Crystal	Space group	System	Method	Average frequency-normalised phonon broadening at 300 K from Boltzmann transport in r2SCAN with a modified mass for one element [%]	Wave-like tunneling fraction of the lattice thermal conductivity at 300 K from the Boltzmann transport equation in r2SCAN with the mass of one element altered [%]	Four-phonon scattering fraction for heat-carrying modes at 300 K from the Boltzmann transport equation with r2SCAN and an altered atomic mass for one element [%]	Phonon mean free path at 50% cumulative lattice thermal conductivity at 300 K (BTE, r2SCAN, one element's mass changed) [nm]
CdTeO₃ (cadmium tellurite)	Pbca	temperature: 300, mass of: Cd, mass: 24.3	Boltzmann equation in r2SCAN, with Cd's mass set to 24.3	3.70	33.67	11.0	32.1